{"formula": "bare WC(0001), ending in W", "case": "ordered monolayer of the amine C10H6F17N (R-NH2 → RNH2*, R = 1H,1H,2H,2H-perfluorodecyl), grafting density 2.73 molecules/nm², 1 per simulation cell", "xc": "rev-vdW-DF2", "number of gauche bonds in the tails [per cell]": 0, "mean number of bonds to the surface [per molecule]": 1, "bond length from the molecule's N to the surface's W [Å]": 2.34}
{"formula": "bare rutile SnO2(110)", "case": "ordered monolayer of the thiol C10H5F17S (R-SH → RS* + H*, R = 1H,1H,2H,2H-perfluorodecyl, H* on a surface anion), 3.11 molecules per nm², 2 per cell", "xc": "rev-vdW-DF2", "remark": "sensitive to the slab's thickness", "number of gauche bonds in the tails [per cell]": 0, "mean number of bonds to the surface [per molecule]": 1, "mean bond length from the molecule's S to the surface's Sn [Å]": 2.51}
{"formula": "bare GaN(10-10)", "case": "ordered monolayer of the alcohol C18H38O (R-OH → RO* + H*, R = octadecyl, H* on a surface anion), 3.04 molecules per nm², 1 per cell", "xc": "rev-vdW-DF2", "number of gauche bonds in the tails [per cell]": 0, "mean number of bonds to the surface [per molecule]": 1, "bond length from the molecule's O to the surface's Ga [Å]": 1.85}
{"formula": "pristine Pd(111)", "case": "ordered monolayer of the amine C12H27N (R-NH2 → RNH2*, R = dodecyl), grafting density 3.81 molecules/nm², 1 per simulation cell", "xc": "rev-vdW-DF2", "remark": "r2SCAN+rVV10's magnetism here may be an artefact", "number of gauche bonds in the tails [per cell]": 0, "mean number of bonds to the surface [per molecule]": 1, "bond length from the molecule's N to the surface's Pd [Å]": 2.17}
{"formula": "bare (110) surface of RuAl", "case": "ordered monolayer of the alkyne C20H38 (R-C≡CH → RCC* + ½ H2, R = octadecyl), grafting density 3.19 molecules/nm², 2 per simulation cell", "xc": "rev-vdW-DF2", "remark": "r2SCAN+rVV10's magnetism here may be an artefact", "number of gauche bonds in the tails [per cell]": 0, "mean number of bonds to the surface [per molecule]": 4, "mean bond length from the molecule's C to the surface's Ru [Å]": 2.04, "mean bond length from the molecule's C to the surface's Al [Å]": 2.28}
{"formula": "bare wurtzite ZnO(10-10)", "case": "ordered monolayer of the phosphonic acid C6H6F9O3P (R-PO(OH)2 → RPO3H* + H*, R = 1H,1H,2H,2H-perfluorohexyl, H* on a surface anion), grafting density 2.98 molecules/nm², 1 per simulation cell", "xc": "rev-vdW-DF2", "number of gauche bonds in the tails [per cell]": 0, "mean number of bonds to the surface [per molecule]": 2, "mean bond length from the molecule's O to the surface's Zn [Å]": 1.96}
{"formula": "pristine Rh(111)", "case": "ordered monolayer of the carboxylic acid C11H5F17O2 (R-COOH → RCOO* + ½ H2, R = 1H,1H,2H,2H-perfluorodecyl), grafting density 2.68 molecules/nm², 1 per simulation cell", "xc": "rev-vdW-DF2", "number of gauche bonds in the tails [per cell]": 1, "mean number of bonds to the surface [per molecule]": 2, "mean bond length from the molecule's O to the surface's Rh [Å]": 2.08}
{"formula": "pristine Au(111)", "case": "ordered monolayer of the alcohol C12H26O (R-OH → RO* + ½ H2, R = dodecyl), grafting density 3.92 molecules/nm², 2 per simulation cell", "xc": "rev-vdW-DF2", "remark": "without the herringbone reconstruction", "number of gauche bonds in the tails [per cell]": 0, "mean number of bonds to the surface [per molecule]": 2, "mean bond length from the molecule's O to the surface's Au [Å]": 2.29}
{"formula": "hydroxylated monoclinic ZrO2(-111) with 4.5 bridging OH per nm²", "case": "ordered monolayer of the aminosilane C12H29NSi (O-H* + R-SiMe2(NMe2) → O-SiMe2R* + HNMe2, R = octyl), grafting density 2.25 molecules/nm², 1 per simulation cell", "xc": "rev-vdW-DF2", "remark": "includes a rearrangement of the surface", "number of gauche bonds in the tails [per cell]": 0, "mean number of bonds to the surface [per molecule]": 1, "bond length from the molecule's Si to the surface's O [Å]": 1.66}
{"formula": "bare tetragonal SrTiO3(001), TiO2-ended", "case": "ordered monolayer of the alcohol C10H5F17O (R-OH → RO* + H*, R = 1H,1H,2H,2H-perfluorodecyl, H* on a surface anion), grafting density 2.2 molecules/nm², 2 per simulation cell", "xc": "rev-vdW-DF2", "number of gauche bonds in the tails [per cell]": 0, "mean number of bonds to the surface [per molecule]": 1.5, "mean bond length from the molecule's O to the surface's Ti [Å]": 1.83, "bond length from the molecule's F to the surface's Ti [Å]": 2.54}